Computed values

- tetragonal ZnRhRuTi (No. 99), (110) surface, t_film = 4.3 Å: LDA (remark: doubtful: it includes the strain energy of another functional's geometry) surface energy 2.6 J/m2
- orthorhombic TiMg2GeN4 (No. 31): r2SCAN volume 12 Å³/atom